Bi_4 cluster adsorbed on a freestanding MoS₂ monolayer with a top-side S vacancy concentration of 1/16, most stable configuration found, no reaction with the surface by PBEsol (remark: the same calculation in r2SCAN+rVV10 missed its lab check) -> E_bind per atom, free-atom reference (positive = stable) 2.68 eV
freestanding HfO₂ membrane with (111) faces and 6 cation layers, derived from the polar oIII polymorph (Pca2_1), polar axis c, with 1 × (OH⁻ added on the positive face and H⁺ added on the negative face), doped with 1 La for Hf and 1 interstitial H per 45 Å² cell, dopants in the outermost cation layer at the polarization's positive face by PBEsol on r²SCAN+rVV10 geometries (remark: the same calculation in r2SCAN+rVV10 missed its lab check; includes a lasting rearrangement of the host) -> dopant segregation energy (mid-film reference, negative when segregation is favored) -2.626 eV per La
one Br atom on free-standing h-BN monolayer with a V_4 pore (one N plus three neighbours removed) whose 6 rim atoms each bond one H by transition-state theory on HSE06-D3(BJ) on r²SCAN+rVV10 geometries (remark: not checked against measurements; the atom probably desorbs more easily than it passes; rough, by a factor of ten or more; no tunnelling) -> decimal logarithm of the 25 °C crossing rate in s⁻¹ over the through-sheet barrier from the as-landed state -19.9, decimal logarithm of the 400 °C crossing rate in s⁻¹ over the through-sheet barrier from the as-landed state -2.5
amorphous mixed oxide of indium, gallium and zinc in the atomic proportions 2:3:1, O atom (bonded to 1 In and 2 Ga; 2.35 Å from the defect) at interstitial H (charge -1; as H on metal; nearest metals Ga at 1.6 Å, Ga at 2.3 Å, Ga at 2.5 Å, Ga at 2.7 Å and Ga at 3.0 Å) by r2SCAN (remark: such values missed their lab check; a learned potential made the glass; usually not the lowest form at this charge) -> ¹⁷O quadrupolar coupling constant C_Q 6.33 MHz, quadrupole asymmetry parameter η 0.21
adsorbate-free Cu (111) facet, O atom (in C6H5CoO; bonded to C) of the adsorbed product of the step CoCp(CO)2 → Co(C5H5)(CO)* + CO*, surface coverage 1.14 nm⁻² by PBEsol ΔSCF on r²SCAN+rVV10 geometries (remark: its lab check passed, but had no case like this; not fully relaxed in its magnetic state; the product may have lower forms) -> BE(O 1s) relative to the Fermi edge with single-line experimental calibration 531.62 eV
ferroelectric Pca2_1 ZrO₂(001) film sandwiched between Ti-terminated TiN(111) electrodes under short-circuit conditions, 8 cation planes thick, rock-salt TiN strained to fit the film, abrupt single-domain model, polarization counted from cubic fluorite, with 1 O removed for each outermost cation at its top interface, polarized toward the top interface by r²SCAN+rVV10 (remark: not checked against measurements; a band edge is near the Fermi level in r2SCAN+rVV10, so carriers may spill into the film; the film became distorted at an interface) -> out-of-plane polarization at the film center normalized to the bulk value 82 %
reactant complex of the gas-phase oxidative addition RhCp(CO) + HF → RhHCpF(CO), calculated as a singlet by ωB97X-D3(BJ) -> molar entropy at 298 K and 1 bar referenced to the isolated reactants -116.7 J/(mol K), sum of Hirshfeld atomic charges Σq over the fragment from reactant 1 -0.12 e
Si dangling bond (backed by two Si and one O) with added CH3 near the interface of HfO2/SiO2 on Si(001), d = 0.5 Å into Si, interface 4: lower Si(001)/SiO₂ by HSE06 (remark: one site in one model; shallow levels aren't counted; a lower structure may be missing; its depth differs with its charge) -> thermodynamically stable charge state across the entire band gap of Si 0.00 e
anatase TiO2 with 4 Sb for Ti and 1 Ti vacancy in 12 formula units, lowest arrangement found, stress-free, space group P1 by r²SCAN+rVV10 (remark: not checked against measurements) -> Sb-site ECoN 5.9, maximum Sb displacement from the ideal position 0.10 Å, maximum O displacement from the ideal position 0.30 Å
a single Mn adatom on Au(111) under 3% of biaxial tension by r²SCAN+rVV10 (remark: not checked against measurements) -> lowest-barrier direction's hop activation energy 0.082 eV, E_a for exchange with a surface atom 0.307 eV
CH₄ adsorbate on Si(111) with a complete Si–F termination layer, molecular adsorption, coverage 0.87 nm⁻² by HSE06-D3//r²SCAN+rVV10 (remark: not checked against measurements; an idealized termination) -> electronic adsorption energy ΔE_ads, exothermic negative -0.10 eV
gaseous AlC12H32NOSi2, the monomer of Al2(CH2SiMe3)4(dmae)2 (CH2SiMe3 has SMILES C[Si](C)(C)[CH2-]), derived from a hypothetical crystal (space group C2/c, 2 formula units per primitive cell) with the packing of the In analogue by rev-vdW-DF2 -> dipole moment 5.87 D
In-Zn-O in the amorphous phase (In:Zn at. ratio 2:1), O atom (bonded to 2 In and 1 Zn at 1.93 to 2.12 Å) (the higher in coupling of 2 such), quenched structure 8, no defects by r2SCAN (remark: such values missed their lab check; a learned potential made the glass) -> ¹⁷O quadrupolar coupling constant C_Q 4.83 MHz, quadrupole asymmetry parameter η 0.61
beta-silicon nitride, defect pair of aluminum replacing silicon and aluminum replacing silicon, charge -1, spin 1/2, about Cs symmetry, nucleus: Si with 4 N at 1.72 to 1.73 Å, 1.73 Å from the atom with the most spin by r²SCAN on HSE06 geometries -> N↑ − N↓ in the atom's Voronoi cell 0.003 electrons
GaAlAs₂:Be (P-4m2, [Be] = 3.4×10²⁰ cm⁻³, 3.12% of Ga sites), ordered alloy, neutral dopants in a periodic supercell, undoped r2SCAN lattice parameters, without SOC by r2SCAN (remark: not checked against measurements) -> relative band velocity at E_F (doped/undoped, with the dopant-array band-folding correction) 0.99, spectral weight of the band crossing E_F after unfolding 98 %, Be character of the band at the Fermi surface 0.5 %, host band weight on the substitution site before doping (at the Fermi surface) 0.4 %
Zr at the Ir/β-Si₃N₄ coincidence phase boundary, (111) plane of Ir against (0001) plane of β-Si₃N₄, A = 1.60 nm² per solute, coincidence lattice of 25:3 surface meshes, azimuthal rotation 30°, Si₃N₄ strained by 3.2% and 3.2% by RPBE (remark: the same calculation in r2SCAN missed its lab check; an idealized interface, with no sites tried inside the Si3N4; the fracture surfaces are metastable) -> solute-induced change in the work of separation per solute atom in the Rice-Wang model, solute on the Ir side after fracture (negative = embrittling) 0.91 eV
Hf₀.₅Zr₀.₅O₂ in the monoclinic P21/c phase, Gd substituting on 12.5% of cation sites and F on 6.25% of anion sites, zero external stress, random alloy modelled by one Hf₁₄Zr₁₄Gd₄O₆₀F₄ SQS by HSE06 (remark: not checked against measurements; 4f levels left out) -> calculated band gap (counting any defect levels) 5.62 eV
0.5 ML O/W(110) in the (2×1) phase with O in threefold hollows, reaction H2O → OH* + H* (dissociative adsorption), cell cross-section 1.13 nm² parallel to the surface by r²SCAN+rVV10 -> Bader charge on the reacting W atom in the transition state 0.39 e, Bader charge on the reacting H atom in the transition state 0.65 e
N₃Nb₄ (space group I4/mmm, no. 139), interstitial platinum diffusion by r2SCAN -> Q_B(Pt, TS) from Bader charge analysis -1.22 e, magnetic moment of Pt at the transition state 0 Bohr magnetons, transition-state relaxation volume 20.3 Å3, closest Pt-N contact in the saddle-point configuration 2.23 Å, closest Pt-Nb contact in the saddle-point configuration 2.36 Å
O diffusion along the Σ11 (332)[1-10] symmetric tilt grain boundary in bcc Mo by RPBE (remark: the same calculation in r2SCAN missed its lab check) -> segregation energy referenced to the solute's lowest-energy site in bulk Mo (negative values favor segregation) -2.38 eV
bare Pnma-NiSi(010) (shortest cell edge along b), Co atom (bonded to 3 C, and to 2 Si and 2 Ni of the surface) of intact adsorbed CoCp(CO)2, surface coverage 0.89 nm⁻² by RPBE ΔSCF on r²SCAN+rVV10 geometries (remark: its lab check passed, but had no case like this; the thin slab distorts; the surface is metastable, as it has a lower form; partly dissociated, with a bond stretched by over 18%; its calibration, in a metal, may not carry over; less sure for a transition metal in a compound) -> BE(Co 2p3/2) relative to the Fermi edge with single-line experimental calibration 779.02 eV
Ga-Zn-O in the amorphous phase (Ga:Zn at. ratio 1:5), Zn atom (bonded to 4 O at 1.88 to 2.12 Å), quenched structure 3, no defects by r2SCAN (remark: such values missed their lab check; a learned potential made the glass) -> ⁶⁷Zn quadrupole coupling C_Q (eQV_zz/h) 25.4 MHz, quadrupole asymmetry parameter η 0.45
aqueous-phase H₂SO₅ oxidation of the Si-H bond in SiF₃-H, 3 extra explicit H2O, preassociated etchant at 1 mol/L, multistep oxidation by LC-ωPBE-D3(BJ)/SMD//B3LYP-D4 (remark: this method missed its lab check) -> free energy of activation ΔG_act (25 °C, max. rise from reactants or any prior minimum) 117.3 kJ mol⁻¹, base-10 logarithm of the per-bond Eyring rate in s⁻¹ at 25 °C and a pre-associated etchant concentration of 1 mol L⁻¹ -7.8
hydroxylated α-cristobalite SiO₂(101) (single silanols, 4.9 OH/nm²), gain peak (mostly the antisymmetric deformation of CH3 bonded to N; the higher in wavenumber of 2 such) in the infrared difference spectrum (after less before, reacting groups only, field normal to the surface, 20 cm-1 line width) of the step O-H* + Mo(NMe2)4 → O-Mo(NMe2)3* + HNMe2, cell covering 1.6 square nanometres by r²SCAN+rVV10 (remark: such values missed their lab check in r2SCAN+rVV10; the product may have lower forms) -> ω_harm 1504 1/cm
Si₀.₅Ge₀.₅(100)(2×1)-H with all dimer atoms singly H-terminated, reaction Si-H* + SiH2(NEt2)2 → Si-SiH2(NEt2)* + HNEt2 (ligand exchange on a hydrogen-ended surface), cell cross-section 1.22 nm² parallel to the surface by r²SCAN+rVV10 (remark: one random arrangement of the alloy) -> r(Si-Si), bond formed, in the product geometry 2.36 Å
TiN(111) with NH adsorbed at 100% of the lattice positions that the next N atoms would occupy, I atom (no bond to the surface; accepting 3 H bonds from N; one of 2 alike) of reacted SiH2I2 (split into SiH2 (on N) and 2 × I (with no bond to the surface)), surface coverage 1.08 nm⁻² by r²SCAN on r²SCAN+rVV10 geometries (remark: an idealized termination; other products may be lower; a charge-transfer final state, so the main line may lie higher) -> Bader charge of I with the core hole (hole charge included) 0.06 e, extra electrons in the adsorbate's Bader volumes with the core hole relative to the ground state (overestimate of charge transfer) 0.50
aq. H₂O₂ oxidation of Ga(OH)₂(H₂O)-NH₂ (Ga-N bond, GaN cluster model), reactants plus 3 explicit H2O, etchant conc. 1 M, multistep oxidative route by ωB97M-V/C-PCM//B3LYP-D4 (remark: this method missed its lab check; includes the metal's uptake of water; the metal may hold too few waters) -> Gibbs free energy of the first transition state (Ga-O bond formation and 2 H transfers) relative to the separated reactants at 25 °C 48.4 kJ mol⁻¹
Al₂Sc (space group Fd-3m, no. 227), self-supporting film (orientation (111), thickness 1.96 nm), 17 atomic planes, Al termination top and bottom, bulk-truncated d_12(Al–Sc) = 1.64 Å, 300 K, I ∥ [1-21] by RPBE on rescaled r²SCAN geometries (remark: not checked against measurements) -> ballistic electrical conductance per unit width with a rigid -0.2 eV shift of the Fermi level 13.6 G₀/nm, ballistic electrical conductance per unit width with a rigid -0.1 eV shift of the Fermi level 12.2 G₀/nm, ballistic electrical conductance per unit width with a rigid +0.1 eV shift of the Fermi level 9.06 G₀/nm, ballistic electrical conductance per unit width with a rigid +0.2 eV shift of the Fermi level 8.55 G₀/nm
initially bare MgO(100), then modified (O replaced by 2 F: 0.7 per nm²), recoil ejection of MgF from the surface, kick along the outward normal to the group MgF as a whole with ligands that it shared with its neighbours, which has 4 Mg-O, 1 Mg-F and 1 F-Mg bonds to the surface and whose Mg lies 1.41 Å below the highest atom, 1.41 nm² cell at 0 K by PBEsol on r²SCAN geometries (remark: not checked against measurements) -> frozen-fragment dissociation energy for loss of neutral MgF 8.71 eV
adlayer of IrCp on Ir(100), 1.86 nm² of surface per periodic cell by RPBE//rev-vdW-DF2 (remark: not checked against measurements) -> adsorbate formation energy averaged over the layer, 3.8 nm⁻², with chemical potentials set by Ir(s), CH₄(g) and H₂(g) 6.14 eV, adsorbate formation energy averaged over the layer, 4.3 nm⁻², with chemical potentials set by Ir(s), CH₄(g) and H₂(g) 6.57 eV, adsorbate formation energy averaged over the layer, 4.8 nm⁻², with chemical potentials set by Ir(s), CH₄(g) and H₂(g) 6.80 eV
monoclinic HfO2 (space group P21/c), Sn on Hf's site next to Ti on Hf's site, charge +1, spin 1/2, about C1 symmetry, nucleus: O with 1 Sn at 2.03 Å and 2 Hf at 2.07 to 2.18 Å, 2.8 Å from the atom with the most spin by DD-PBE0 on HSE06 geometries -> ¹⁷O isotropic hyperfine coupling constant -3.44 MHz, anisotropic ¹⁷O hyperfine coupling constant b (A∥ = a + 2b) -5.00 MHz, oxygen-17 quadrupole coupling constant (QCC) -4.18 MHz, N↑ − N↓ in the atom's Voronoi cell 0.026 electrons
In-Ga-O in the amorphous phase (In:Ga at. ratio 1:5), O atom (bonded to 4 Ga; 3.96 Å from the defect) at interstitial H (charge +1; as a hydroxyl; nearest metals Ga at 2.3 Å, Ga at 2.5 Å, Ga at 2.6 Å, Ga at 2.7 Å and Ga at 2.9 Å) by LAK on r²SCAN geometries (remark: such values missed their lab check; a learned potential made the glass) -> ¹⁷O quadrupolar coupling constant C_Q -2.18 MHz